Computed values

## SrCu<sub>2</sub>F<sub>6</sub> [P-31m]
r2SCAN+rVV10 results
magnetic moment: 0.22 μB per atom